compound; system; functional; remark; dipole moment [D]
gaseous CdC13H31NP2Se2, the monomer of Cd2(C12H28NP2Se2)2(Me)2 (C12H28NP2Se2 has SMILES CC(C)P(=[Se])(N=P([Se-])(C(C)C)C(C)C)C(C)C); from the crystal with space group P-1, 1 formula unit per primitive cell; rev-vdW-DF2; -; 5.56
gaseous Pt(C2H5)(CH3)2(cod)I; cod: 1,5-cyclooctadiene; ωB97X-D3(BJ); -; 6.08
gaseous MoO2(acac)(CH3); acac: acetylacetonate; ωB97X-D3(BJ); -; 6.67
gaseous Al(PH2)Cl2; -; ωB97X-D3(BJ); -; 1.36
gaseous WHCp2F; -; ωB97X-D3(BJ); -; 3.41
gaseous TaH2(CH3S)Cp2; -; ωB97X-D3(BJ); -; 4.84
gaseous RhH(C2H4)2(acac)(SH); acac: acetylacetonate; ωB97X-D3(BJ); -; 4.20
gaseous Sn(PH2)Cl3; -; ωB97X-D3(BJ); -; 3.06
gaseous CH3SiH(CH3)PH2; -; ωB97X-D3(BJ); -; 1.64
gaseous Al((CH3)3CNH)F2; -; ωB97X-D3(BJ); -; 2.92
gaseous MoH(CH2CHCH2)CpCl(CO); -; ωB97X-D3(BJ); a species has a lower, rearranged form; 5.14